First-principles data

r2SCAN predicts that LiEu2RhN2 (Pmmm, orthorhombic) has a maximum on-site magnetic moment of 6.53 Bohr magnetons, a volume magnetization μ_0M of 1.54 T, a magnitude of the spin polarization at the Fermi level of 81 % and an energy change from FM to the most stable non-FM ordering of 8 meV per magnetic atom.
r2SCAN+U gives GaV2O5 (Cc) a volume per atom of 10 A^3/atom.